Simulation summary

r2SCAN meta-GGA predicts that a neutral F interstitial in Ga5As3Sb2 in Cm (30-atom cell, from the pure elements) (remark: doubtful) has an E_form of -2.07 eV.
DFT-LDA predicts that a neutral C interstitial in VNi2Zn in P4/mmm (32-atom cell, from the pure elements) (remark: doubtful: it includes the strain energy of another functional's geometry) has an E_form of -0.29 eV.
DFT (PBEsol) predicts that neutral H in an interstitial position (H_{i}) in Sc6In2N in #225 (pure-element reservoirs, 36-atom supercell) has an E_form of -0.84 eV.
optB88-vdW predicts that a neutral missing Ga atom (VGa) (7-fold site) in BaCoGa4 in #51 (pure-element reservoirs, 24-atom supercell) (remark: doubtful: it includes the strain energy of another functional's geometry) has an E_form of 1.24 eV.
MACE-MPA-0 (machine-learned potential) gives a neutral missing Cu atom (VCu) in Sc2CuGa2 in #12 (pure-element reservoirs, 30-atom supercell) an E_form of 1.16 eV.
r2SCAN+rVV10 gives a neutral missing Ni atom (VNi) (4-fold site) in SrNi2Sb2 in #129 (pure-element reservoirs, 30-atom supercell) (remark: doubtful: it includes the strain energy of another functional's geometry) an E_form of 0.20 eV.
DFT (PBEsol) predicts that a neutral missing vanadium atom (Va_{V}) in Nb3V2N5 in #187 (pure-element reservoirs, 40-atom supercell) has an E_form of 4.43 eV.
HSE06 hybrid DFT gives a neutral missing Se atom (VSe) (site 2 of 4) in Sn2PtS2Se4 in #156 (pure-element reservoirs, 36-atom supercell) (remark: doubtful: it includes the strain energy of another functional's geometry) an E_form of 1.33 eV.